Computed values

| Compound | Symmetry | experimental value | Theory | Result |
|---|---|---|---|---|
| Ca2Y2BeN4 | I4/mmm, No. 139 | - | HSE06 | calculated Eg^dir 1.26 eV |
| SnBr2 | Pnma, No. 62 | band gap = 3.4 eV | HSE06 | calculated Eg^dir 3.10 eV |
| SbOF | P213 | - | PBE | calculated Eg^dir 3.13 eV |
| pyrite PtP2 | - | - | HSE06 | calculated Eg^dir 2.15 eV |
| LiBaBr3 | P6_3/m, No. 176 | - | HSEsol | calculated Eg^dir 5.81 eV; ρ_calc 4.76 g cm⁻³; decomposition energy ΔEd (compound minus competing phases) 48 meV/atom |
| Zn2GeSe4 | I-4, No. 82 | - | HSEsol | calculated Eg^dir 2.02 eV; ρ_calc 5.31 g cm⁻³; decomposition energy ΔEd (compound minus competing phases) 14 meV/atom |
| cubic Sr2Si | Fm-3m | - | HSE06 | calculated Eg^dir 0.77 eV |
| BaSrCaP2 | Cmc2_1, No. 36 | - | r2SCANh | calculated Eg^dir 2.02 eV; ρ_calc 3.41 g cm⁻³; decomposition energy ΔEd (compound minus competing phases) 12 meV/atom |